Calculated properties

Crystal & Case & Functional & Remark & Result \\
\hline
cubic diamond (carbon) & interstitial Si atom & DFT (r2SCAN) & - & Q_Bader(Si), q = +1 3.06 e; Q_Bader(Si), q = -1 3.13 e; Q_Bader(Si), q = -2 3.14 e \\
the aqueous cleavage of the Si-Si bond of SiH2(OH)-SiH3 (a cluster model of silicon) by HF & 3 further explicit waters, etchant at 1 mol/L, associative path & r2SCAN-D4/SMD//B3LYP-D4 & this method missed its lab check & maximum Gibbs energy rise from the reactants or any minimum to a later transition state at 25 °C 77.9 kJ/mol; log10 k (Eyring, per bond, k in s⁻¹, 25 °C, 1 M etchant) -0.8 \\
reaction Hf(N(CH3)2)(NH)* → Hf(NH)* + N(CH3)2* on Hf/N-terminated HfN(100) & - & RPBE//rev-vdW-DF2 & the program warned about an electronic state & reaction barrier measured from the adsorbed reactant 1.31 eV \\
vitreous HfO2 & reaction Hf-O + NH3 → Hf-NH2 + H-O of one molecule with one Hf-O bond, single typical site: bond length 2.25 Å, Hf under attack with 6 O neighbors, departing O with 3 Hf neighbors and angles to the bond of 106° and 140° & r2SCAN+rVV10 & barely checked against measurements; a learned potential made the glass; other bonds change too; probably about 0.2 eV too low, to judge by coupled cluster on molecules; the search is unsure in glasses with a metal; includes the molecule's move from another atom, where it may react more easily; the attacked bond doesn't fully break & ΔE‡ relative to the molecule's lowest minimum beside the bond 1.78 eV \\